First-principles data

Q: What does RPBE on rescaled r2SCAN geometries give for a freestanding 3.02 nm (111) film of ScAl in Pm-3m (31-layer slab, Al-terminated on both sides) (remark: this method missed its lab check on elements' work functions)?
A: The workfunction ϕ is 4.39 eV.

Task: estimate the B3LYP-D4/C-PCM result for scission of the boron–oxygen bond of BF<sub>2</sub>-OSi(OH)<sub>3</sub>, a cluster model of borosilicate glass, by HF plus H<sub>3</sub>PO<sub>4</sub> in water (with 3 extra water molecules treated explicitly, 1 mol L⁻¹ preassembled etchant, via an associative pathway) (remark: this method missed its lab check; rough, as its top isn't a saddle).
Answer: free energy difference at 25 °C between the two points that fix the ωB97M-V barrier (upper minus lower) 93.9 kJ/mol

Task: estimate the r2SCAN+rVV10 result for an N atom (bonded to 2 C and Al; accepting an H bond from O; one of 3 alike) of intact adsorbed Al(NMe2)3 on hydroxylated α-Al2O3(0001), with 15.3 bridging OH per nm² (coverage 0.73 per nm²).
Answer: min. N-C bond distance 1.45 Å, longest N-C bond distance 1.46 Å, d(N–Al) 1.85 Å, acceptor···H separation in the H bond accepted from O–H 1.70 Å and z − z(top heavy atom of the adsorbate-free surface) 2.5 Å

Q: What does harmonic transition-state theory on rev-vdW-DF2 give for the reaction Ta(NH2)Cp2* → Ta(NH2)(Cp)* + (Cp)* on N-terminated ε-TaN(10-11) (remark: this method missed its lab check on barriers)?
A: The log10 of the forward rate coefficient in s⁻¹ at 200 °C is 11.0, the log10 of the forward rate coefficient in s⁻¹ at 300 °C is 11.5, the log10 of the forward rate coefficient in s⁻¹ at 400 °C is 11.7 and the base-10 logarithm of the per-site reverse rate constant in s⁻¹ at 300 °C and unit coverages is 1.9.

Q: What does RPBE at r2SCAN's lattice give for C on O's site next to Sc on Hf's site in HfO2 in Pca21 (charge +3, at a 3-fold site of O, C1 symmetry, local vibrational mode: the highest of 3) (remark: its lab check passed, but had no case like this)?
A: The harmonic wavenumber is 1264 cm-1.

Q: What does rev-vdW-DF2//r2SCAN+rVV10 give for originally bare MgO(100) in which 5.7 O per nm² were replaced by 2 Cl apiece (in-plane supercell area: 1.41 nm2) (remark: a rebuilt layer, which a real surface needn't reach)?
A: The shift of the vacuum level from the unmodified surface, relative to the potential deep in the slab is 2.06 eV.

Task: estimate the RPBE//rev-vdW-DF2 result for the ligand detachment step from RhO(hfac)* to RhO* + hfac* at the Rh(100) surface (hfac: hexafluoroacetylacetonate) (remark: an earlier saddle may be higher).
Answer: forward barrier E<sub>a</sub>,fwd, referenced to the adsorbed reactant 0.52 eV

Task: estimate the r2SCAN+rVV10 result for the band of the O-H stretch of OH bonded to Si (2 modes per cell) at the reacting site after the step O-MoOCl3* + H → O-MoOCl2* + HCl (earlier: MoOCl4 binds at O-H and loses Cl as HCl) on α-cristobalite SiO2(101) with 4.9 single silanols per nm² (1.6 nm² cell) (remark: such values missed their lab check in r2SCAN+rVV10; the product may have lower forms).
Answer: ν̃_harm of the band's lowest-wavenumber component 3776 cm-1 and harmonic vibrational frequency of the band's highest mode 3787 cm-1

Task: estimate the HSE06 result for N<sub>O</sub>–H<sub>i</sub> in hexagonal La<sub>2</sub>O<sub>3</sub> in P-3m1 (charge +1, spin 1/2, on the O site with 6 La at a mean 2.73 Å, about C1 symmetry, nucleus: O with 4 La at 2.39 to 2.49 Å and 1 H at 2.41 Å, 3.02 Å from the atom with the most spin) (remark: this charge is never the stable one).
Answer: ¹⁷O A-tensor eigenvalue of smallest magnitude 0.46 MHz, oxygen-17 hyperfine interaction tensor eigenvalue with the middle absolute value 0.48 MHz, principal component of A(¹⁷O) with the largest absolute value -14.6 MHz and core-polarisation term of the isotropic ¹⁷O HFCC 4.12 MHz

Task: estimate the r2SCAN result for the point defect Be<sub>Al</sub> in AlN (spin-polarized, total moment 1 μB at charge state 0 and 0 μB at charge state -1) (remark: such energies were too low in their lab check).
Answer: photon energy of vertical emission on electron capture at charge 0, if radiative 3.21 eV and vertical hole photoionization energy of the defect in charge state 0 1.70 eV

Q: What does PBEsol on HSE06 geometries give for an O vacancy with added 2 H (charge +4; 0.5 Å into the amorphous SiO2 from the interface; nearest its centre are H at 0.9 Å, O at 1.5 Å and O at 2.1 Å) in a stack of HfO<sub>2</sub> (monoclinic, (001) orientation) on SiO<sub>2</sub> (amorphous) (remark: atoms' shifts narrowly missed their lab check; one small model of the interface; atoms move off their sites; the passivant doesn't stay bonded at the defect)?
A: The defect-induced initial-state Si 2p core-level shift for one atom 3.5 Å from the defect center is 1.71 eV, the defect-induced initial-state O 1s core-level shift for one atom 4.0 Å from the defect center is 1.63 eV, the defect-induced initial-state O 1s core-level shift for one atom 4.5 Å from the defect center is 1.36 eV, the defect-induced initial-state Si 2p core-level shift for one atom 4.6 Å from the defect center is 1.30 eV, the defect-induced initial-state O 1s core-level shift for one atom 4.7 Å from the defect center is 1.14 eV and the defect-induced initial-state O 1s core-level shift for one atom 4.9 Å from the defect center is 1.40 eV.

Task: estimate the rev-vdW-DF2 result for the band of the Si-Si stretch of SiH2 bonded to two Si (mixed with the Si-Si stretch of SiH3 bonded to Si; one mode per cell) at the reacting site after the step Si2H6(g) → Si2H5* + H* (at the two atoms of one dimer (bare Si and bare Si)) on clean Si<sub>0.5</sub>Ge<sub>0.5</sub>(001)-(2×1) surface (slab model with a cell area of 2.5 nm²) (remark: the product may have lower forms).
Answer: average length of the stretching bonds 2.347 Å

Task: estimate the r2SCAN+rVV10 result for a single Ir adatom on V(110) (remark: this method missed its lab check on barriers; the slab's magnetism may be an artefact).
Answer: activation energy for adatom hopping along the easiest direction 0.456 eV

Q: What does rev-vdW-DF2 give for Al(CH<sub>3</sub>CH(CH<sub>2</sub>)CH<sub>3</sub>)(CH<sub>2</sub>CHCH<sub>2</sub>)* → Al(CH<sub>2</sub>CHCH<sub>2</sub>)* + CH<sub>3</sub>CH(CH<sub>2</sub>)CH<sub>3</sub>* on the Al-terminated Ni<sub>2</sub>Al<sub>3</sub>(10-11) surface (remark: this method puts whole depositions too far uphill)?
A: The reaction energy with each species adsorbed separately is -0.20 eV.

Q: What does PBEsol give for the band of the symmetric C-H stretch of CH2 bonded to two C (2 modes per cell) at the reacting site after the step Ru(EtCp)2 → C14H17Ru* + H* (Ru(EtCp)2 dissociates at a C-H bond of an ethyl's CH3) on pristine Ir(111) (slab model with a cell area of 1.0 nm²) (remark: not checked against measurements; the product may have lower forms)?
A: The IR intensity per cell with the field normal to the surface is 2.2 km/mol.

Q: What does r2SCAN give for an H atom (of a hydroxyl; nearest O at 0.986 and 2.78 Å; its O has Zn at 2.03 Å (which has 4 O), In at 2.28 Å (5 O), In at 2.28 Å (5 O)) at an O vacancy holding two H (charge 0; as one H on metal and a hydroxyl; the missing O was bonded to 2 In and 1 Ga; nearest metals Ga at 1.9 Å, In at 2.3 Å, In at 2.5 Å, Zn at 3.2 Å and Zn at 3.8 Å) in In-Ga-Zn oxide (amorphous, 5:1:6 metal atomic ratio) (remark: such values missed their lab check, which had only other elements; a learned potential made the glass; it may ionize in a larger cell)?
A: The ²H QCC (C_Q) is 0.244 MHz and the EFG asymmetry parameter η is 0.02.